{"formula": "tetragonal Mg2WPt9", "sg": "#123", "xc": "r2SCAN", "interband ε2 (3 eV)": 20, "interband ε2 (5 eV)": 5.9}
{"formula": "rhombohedral Ta3CSe3", "sg": "#148", "xc": "r2SCAN+rVV10", "interband ε2 (3 eV)": 12, "interband ε2 (5 eV)": 9.5}
{"formula": "monoclinic Mg2Rh3Ir3B4", "sg": "#6", "xc": "r2SCAN", "interband ε2 (0.5 eV)": 30, "interband ε2 (0.75 eV)": 21, "interband ε2 (1 eV)": 19, "interband ε2 (1.25 eV)": 14, "interband ε2 (1.5 eV)": 14, "interband ε2 (2 eV)": 17}
{"formula": "orthorhombic Nb2AuB2", "sg": "#65", "xc": "r2SCAN", "interband ε2 (3 eV)": 14, "interband ε2 (5 eV)": 11}
{"formula": "tetragonal LaNiIrGe2", "sg": "#119", "xc": "r2SCAN", "interband ε2 (3 eV)": 10, "interband ε2 (5 eV)": 8.7}
{"formula": "SrAuAl3", "sg": "I4mm", "xc": "r2SCAN", "interband ε2 (0.5 eV)": 32, "interband ε2 (0.75 eV)": 26, "interband ε2 (1 eV)": 25, "interband ε2 (1.25 eV)": 25, "interband ε2 (1.5 eV)": 23, "interband ε2 (2 eV)": 20}
{"formula": "cubic TiW7", "sg": "#229", "xc": "r2SCAN", "interband ε2 (3 eV)": 19, "interband ε2 (5 eV)": 19}
{"formula": "hexagonal Ba3LaAu2Ga6", "sg": "#191", "xc": "r2SCAN", "interband ε2 (0.5 eV)": 38, "interband ε2 (0.75 eV)": 28, "interband ε2 (1 eV)": 29, "interband ε2 (1.25 eV)": 27, "interband ε2 (1.5 eV)": 19, "interband ε2 (2 eV)": 11}
{"formula": "tetragonal BaCa2Mg3", "sg": "#123", "xc": "r2SCAN", "interband ε2 (3 eV)": 5.2, "interband ε2 (5 eV)": 2.2}
{"formula": "Ti4ZnC2Bi", "sg": "P-6m2", "xc": "r2SCAN", "interband ε2 (0.5 eV)": 87, "interband ε2 (0.75 eV)": 66, "interband ε2 (1 eV)": 37, "interband ε2 (1.25 eV)": 25, "interband ε2 (1.5 eV)": 24, "interband ε2 (2 eV)": 17}
{"formula": "cubic LaPt4Sn", "sg": "#216", "xc": "r2SCAN", "interband ε2 (3 eV)": 16, "interband ε2 (5 eV)": 8.6}
{"formula": "Zr3PtAu2Al3", "sg": "P-62m", "xc": "r2SCAN", "interband ε2 (0.5 eV)": 24, "interband ε2 (0.75 eV)": 37, "interband ε2 (1 eV)": 37, "interband ε2 (1.25 eV)": 33, "interband ε2 (1.5 eV)": 24, "interband ε2 (2 eV)": 23}
{"formula": "orthorhombic La2NiIrZn4", "sg": "#38", "xc": "r2SCAN", "interband ε2 (0.5 eV)": 57, "interband ε2 (0.75 eV)": 35, "interband ε2 (1 eV)": 30, "interband ε2 (1.25 eV)": 24, "interband ε2 (1.5 eV)": 24, "interband ε2 (2 eV)": 19}
{"formula": "monoclinic La3Ag2Sn4", "sg": "#12", "xc": "r2SCAN", "interband ε2 (0.5 eV)": 27, "interband ε2 (0.75 eV)": 21, "interband ε2 (1 eV)": 27, "interband ε2 (1.25 eV)": 22, "interband ε2 (1.5 eV)": 23, "interband ε2 (2 eV)": 19}
{"formula": "orthorhombic La3SnO", "sg": "#65", "xc": "r2SCAN+rVV10", "interband ε2 (3 eV)": 10, "interband ε2 (5 eV)": 6.5}
{"formula": "cubic TiNi4Ir", "sg": "#216", "xc": "r2SCAN", "interband ε2 (0.5 eV)": 125, "interband ε2 (0.75 eV)": 113, "interband ε2 (1 eV)": 62, "interband ε2 (1.25 eV)": 40, "interband ε2 (1.5 eV)": 39, "interband ε2 (2 eV)": 37}
{"formula": "orthorhombic BaNiSi", "sg": "#64", "xc": "r2SCAN", "interband ε2 (0.5 eV)": 30, "interband ε2 (0.75 eV)": 11, "interband ε2 (1 eV)": 19, "interband ε2 (1.25 eV)": 24, "interband ε2 (1.5 eV)": 16, "interband ε2 (2 eV)": 11}
{"formula": "D022 tantalum trialuminide", "xc": "r2SCAN", "interband ε2 (0.5 eV)": 6.7, "interband ε2 (0.75 eV)": 11, "interband ε2 (1 eV)": 12, "interband ε2 (1.25 eV)": 14, "interband ε2 (1.5 eV)": 15, "interband ε2 (2 eV)": 31}
{"formula": "tetragonal Ti2RuIr", "sg": "#123", "xc": "r2SCAN", "interband ε2 (0.5 eV)": 42, "interband ε2 (0.75 eV)": 27, "interband ε2 (1 eV)": 22, "interband ε2 (1.25 eV)": 19, "interband ε2 (1.5 eV)": 18, "interband ε2 (2 eV)": 27}
{"formula": "hexagonal TbPtIn", "sg": "#189", "xc": "r2SCAN", "interband ε2 (3 eV)": 11, "interband ε2 (5 eV)": 8.0}
{"formula": "tetragonal La2NiPd3Sn4", "sg": "#115", "xc": "r2SCAN", "interband ε2 (0.5 eV)": 58, "interband ε2 (0.75 eV)": 32, "interband ε2 (1 eV)": 20, "interband ε2 (1.25 eV)": 18, "interband ε2 (1.5 eV)": 17, "interband ε2 (2 eV)": 13}
{"formula": "tetragonal Y2CuZn4Al3", "sg": "#115", "xc": "r2SCAN", "interband ε2 (3 eV)": 16, "interband ε2 (5 eV)": 7.8}
{"formula": "Sc2CoNi", "sg": "Fm-3m", "xc": "r2SCAN", "interband ε2 (0.5 eV)": 16, "interband ε2 (0.75 eV)": 12, "interband ε2 (1 eV)": 13, "interband ε2 (1.25 eV)": 17, "interband ε2 (1.5 eV)": 23, "interband ε2 (2 eV)": 12}
{"formula": "hexagonal In2Nb3Se4S2", "sg": "#187", "xc": "r2SCAN+rVV10", "interband ε2 (3 eV)": 13, "interband ε2 (5 eV)": 11}